Formula, Space group, System, Method, Result
TiGeO4, "Cmmm, No. 65", 1 + 1 superlattice, HSEsol, calculated bandgap energy 2.9 eV
Ti2Cd, "I4/mmm, No. 139", -, PBEsol, electronic DOS in a window of about ±0.4 eV centered on the Fermi energy 0.776 states/eV per atom
Zn2Cd2S2SeTe, "C2, No. 5", 1 + 1 superlattice, r²SCAN, E_form -0.7 eV per atom
TiRh4Zn2Al, "P4/mmm, No. 123", -, r²SCAN, electronic DOS in a window of about ±0.4 eV centered on the Fermi energy 0.228 states/eV per atom
SiGe3C, Imm2, -, r2SCAN-L, electronic DOS in a window of about ±0.4 eV centered on the Fermi energy 0.042 states/eV per atom
VS2 (vanadium disulfide), "P-3m1, No. 164", -, r2SCAN+D3(BJ), mean atomic volume 17 Å3/atom
Gd2VAsO8, "I-4m2, No. 119", 1 + 1 superlattice, r²SCAN, conduction-band effective mass 1.94 m_e
BaCa2Zn2In2, "R-3m, No. 166", -, HSE06, electronic DOS in a window of about ±0.4 eV centered on the Fermi energy 0.340 states/eV per atom